DFT results

Sc3Pd2In4 [P-6], neutral Pd-on-Sc antisite, 27-atom cell, from the pure elements by mBEEF (remark: doubtful: it includes the strain energy of another functional's geometry) → formation energy 1.57 eV
La7Ir3 [P63mc], neutral Ir-on-La antisite (site 3 of 3), 40-atom cell, La-rich by r2SCAN meta-GGA → formation energy 2.90 eV
Al4As3Sb [I2_12_12_1, No. 24], V_Sb^0, 32-atom cell, from the pure elements by PET-OMat-S (machine-learned potential) → formation energy 3.10 eV
Rb2AgBr3 [Pnma, No. 62], V_Ag^0, 48-atom cell, from the pure elements by PET-OMat-S (machine-learned potential) → formation energy 0.26 eV
In5GaSb6 [P2, No. 3], Ga_In^0 (site 3 of 3), 24-atom cell, from the pure elements by vdW-DF → formation energy 0.02 eV
Zr5Pb3 [P6_3/mcm, No. 193], H_i^0, 32-atom cell, Pb-rich by HSE06 hybrid DFT (remark: doubtful: it includes the strain energy of another functional's geometry) → formation energy -0.25 eV
Ba2SrMgO [P4/mmm, No. 123], Ba_Mg^0, 30-atom cell, from the pure elements by r2SCAN meta-GGA → formation energy 1.54 eV
Mn3CuAl4 [P4/mmm], neutral Al vacancy (next to 4 Al, 4 Cu and 4 Mn), 32-atom cell, from the pure elements by r2SCAN meta-GGA → formation energy 2.00 eV
MgCdZn4Te6 [P1, No. 1], H_i^0, 36-atom cell, from the pure elements by DFT-LDA (remark: doubtful: it includes the strain energy of another functional's geometry) → formation energy 1.66 eV
Ru2Rh [P-3m1, No. 164], C_i^0, 54-atom cell, Rh-rich by DFT (PBEsol) → formation energy 1.87 eV
HfSnS2Te2 [P-3m1, No. 164], V_S^0, 24-atom cell, from the pure elements by DFT-LDA (remark: doubtful: it includes the strain energy of another functional's geometry) → formation energy 1.74 eV
Ba2AgCu [P-1, No. 2], V_Ba^0 (7-fold site), 32-atom cell, from the pure elements by HSE06 hybrid DFT (remark: doubtful: it includes the strain energy of another functional's geometry) → formation energy 1.48 eV
WRu2Zn [Fm-3m, No. 225], V_W^0, 32-atom cell, from the pure elements by HSE06 hybrid DFT (remark: doubtful: it includes the strain energy of another functional's geometry) → formation energy 5.04 eV
Ga6PAs4Sb [Pmm2, No. 25], V_Ga^0 (site 4 of 6), 24-atom cell, from the pure elements by TPSS (remark: doubtful: it includes the strain energy of another functional's geometry) → formation energy 2.82 eV
Ba5Ge2Bi [I4/mcm, No. 140], V_Ba^0 (14-fold site), 32-atom cell, from the pure elements by PET-MAD-S 1.6 (machine-learned potential) → formation energy 0.60 eV
Fe6Ge2P [P-62m, No. 189], V_Ge^0, 27-atom cell, from the pure elements by DFT (PBEsol) → formation energy 2.10 eV
Zr2NiAl8 [P4/mmm, No. 123], Zr_Al^0 (site 2 of 3), 44-atom cell, from the pure elements by TM (remark: doubtful: it includes the strain energy of another functional's geometry) → formation energy 0.37 eV
V3WAl2C2 [P3m1, No. 156], W_Al^0 (next to 6 Al and 6 V), 32-atom cell, from the pure elements by r2SCAN meta-GGA → formation energy 1.49 eV
SrSc2O4 [Fd-3m, No. 227], V_O^0, 56-atom cell, from the pure elements by HSE06 hybrid DFT (remark: doubtful: it includes the strain energy of another functional's geometry) → formation energy 6.39 eV
NiAu5Cu6 [Cmmm], neutral Au vacancy (site 1 of 3), 36-atom cell, from the pure elements by N12 (remark: doubtful: it includes the strain energy of another functional's geometry) → formation energy 1.26 eV
Ba2TaRuO6 [P4/mmm, No. 123], C_i^0, 30-atom cell, from the pure elements by r2SCAN meta-GGA → formation energy 3.24 eV
EuAl2Ge2 [P-3m1, No. 164], Ge_Al^0, 30-atom cell, from the pure elements by r2SCAN meta-GGA (remark: doubtful: it includes the strain energy of another functional's geometry) → formation energy 1.02 eV
Ba2Sr3In5Sn [P-6m2], neutral In-on-Sr antisite (5-fold site), 33-atom cell, from the pure elements by DFT (PBEsol) → formation energy 1.19 eV
Mg3La4Zn [P4/mmm, No. 123], V_Zn^0, 32-atom cell, from the pure elements by DFT (PBEsol) → formation energy 1.26 eV